First-principles data

Calculations on an oxygen self-interstitial in ferroelectric orthorhombic HfO$_2$ (charge +1, spin 1/2, about C1 symmetry, nucleus: O with 1 O at 1.32 Å and 3 Hf at 2.15 to 2.85 Å, part of the defect, 1.32 Å from the atom with the most spin) with HSE06 (remark: this charge is never the stable one; the electron may be partly the host's own) yield a Fermi contact hyperfine coupling a$_{iso}$ of ¹⁷O of -31.8 MHz, an anisotropic ¹⁷O hyperfine coupling constant b (A∥ = a + 2b) of -64.9 MHz, a ¹⁷O C$_Q$ of -14.5 MHz, a η of 0.64, a spin-up minus spin-down electron count in the atom's Voronoi cell of 0.353 electrons and a net s-electron spin within the atom's projector augmented-wave sphere of 0.006 electrons.